Simulation summary

Calculations on Mn2GaO6 in Pnnm with DFT (r2SCAN) yield a mean atomic volume of 9.5 Å3/atom. With DFT (r2SCAN), we obtain for Al2TiO5 in No. 12 a mean atomic volume of 11.1 Å3/atom. Calculations on CsY3Ge5 in Cmcm with DFT (PBEsol) yield a mean atomic volume of 26.2 Å3/atom. With HSE06+D3, we obtain for AsP3S6 in No. 2 a mean atomic volume of 21.2 Å3/atom.